Zr diffusion along the Σ3(112)[1-10] symmetric tilt GB in bcc Mo / DFT (PBEsol) (remark: the same calculation in r2SCAN missed its lab check) / migration energy of the substitutional zirconium–molybdenum vacancy complex along [1-10]: 1.66 eV / migration energy of the substitutional zirconium–molybdenum vacancy complex along [11-1]: 1.70 eV